Au₄Cs₃Rb [Pm3̄m] was studied in DFT (r2SCAN), where its ρ equals 5.66 g/cm^3, its energy above the convex hull of competing phases equals 66 meV atom⁻¹ and its energy of cohesion equals 2.34 eV atom⁻¹. C₂Mn₂Ta [R3̄m] was studied in DFT (r2SCAN), where its ρ equals 9.65 g/cm^3, its energy of cohesion equals 6.17 eV atom⁻¹ and its D(EF) equals 0.267 per eV per atom.